derived from a search for surface states (r2SCAN) gives rhombohedral ZnGaAsS (space group R3m, rhombohedral) a fraction of the bulk semilocal band gap retained at the surface of 100 %. derived from a search for surface states (r2SCAN) predicts that orthorhombic BeGeN2 (space group Pna21, orthorhombic) (remark: may differ on a face or cut of like energy) has a fraction of the bulk semilocal band gap retained at the surface of 72 %.